First-principles data

r²SCAN gives N trapped at a vacancy of Si in Pd2Si (P-62m) (the lowest of the inequivalent Si sites, N next to 1 Si and 3 Pd, host Si displaced off the lattice sites, including the vacancy's formation, N taken from NH3 with release of H2, removed Si referred to the pure element) (remark: not checked against measurements; the whole cell distorts, so it may depend much on the cell's size) a solution energy (without zero-point energy) of 4.64 eV and a solution energy (with zero-point energy) of 4.20 eV.
r2SCAN+rVV10 on rescaled r2SCAN geometries predicts that Cl bound to the Cu vacancy in Al2Cu (No. 140) (Cl surrounded by 4 Al and 2 Cu, one Al transferred from the Al to the Cu sublattice, including the cost of creating the vacancy, relative to Cl in gas-phase Cl2 and pure elemental Cu) (remark: not checked against measurements) has a solution energy (without zero-point energy) of 1.54 eV and a solution energy (with zero-point energy from r2SCAN) of 1.56 eV.
PBEsol on r2SCAN geometries predicts that Au on Si's site in NiSi (Pnma) (rich limits set by the pure elements or spontaneous vacancies, ignoring other compounds) (remark: not checked against measurements) has a solution energy (Ni-rich, Au from bulk Au) of 0.59 eV and a solution energy (Si-rich, Au from bulk Au) of 1.77 eV.
optB86b-vdW on r2SCAN geometries predicts that substitutional sodium in Ru (No. 194) (remark: not checked against measurements) has a solution energy (against bulk Na) of 3.16 eV.
DD-PBE0 on r2SCAN geometries gives an extra K atom in hydrogenated amorphous silicon, with 10% H (charge +1, Fermi level at mid-gap, mean over cells' lowest sites) (remark: not checked against measurements; a learned potential made the glass; the glass settled further in some cells) a solution energy (against a free K atom) of -1.96 eV.
DD-PBE0 on r2SCAN geometries predicts that an extra Bi atom in amorphous Si3N4 (charge -1, Fermi level at mid-gap, mean over cells' lowest sites) (remark: not checked against measurements; a learned potential made the glass; the guest binds to a flaw of the glass in some cells) has a solution energy (against a free Bi atom) of 2.08 eV.
rev-vdW-DF2 on r2SCAN+rVV10 geometries gives one Xe atom in methyl-terminated OSG (SiCOH) with Me/Si ≈ 0.67 (Si27C18O45H54 cell) (energetically preferred site in one glass model, centered 2.93 Å from the nearest atom of the unperturbed network, closest approach Xe–H at 3.07 Å) (remark: not checked against measurements; the glass is a bond-switching model) a solution energy (from the free gas, negative if bound) of -0.20 eV.
r²SCAN gives a single interstitial Sn atom in a-Si3N4 (charge state q = +4, electron chemical potential at midgap, average over the cells' most stable sites) (remark: not checked against measurements; a learned potential made the glass; charge or spin leaves the guest in some cells; an electronic state is unsure; the guest binds to a flaw of the glass in some cells) a solution energy (against bulk Sn) of 6.93 eV and a solution energy (against a free Sn atom) of 3.80 eV.